{"formula": "Si(100)-(2×1), with one F on each dimer atom", "case": "one impact of a neutral 5 eV Cl atom, incident along the normal, on a line that passes 1.31 Å from Si 2.5 Å below the top and 0.63 Å from Si 3.9 Å below the top, slab at 0 K", "xc": "DFT (r2SCAN)", "remark": "not checked against measurements; one trajectory, not a mean", "lasting energy change (of the relaxed slab holding the Cl and whatever left it, at rest, over the untouched slab and the free projectile) [eV]": -1.78}